| Crystal | Symmetry | Functional | Lowest q = 0 optical phonon frequency ν_opt (minus sign if imaginary) [1/cm] |
|---|---|---|---|
| Ba2Cu2O2S2Zn | I4/mmm, no. 139 | PBEsol | 58.90 |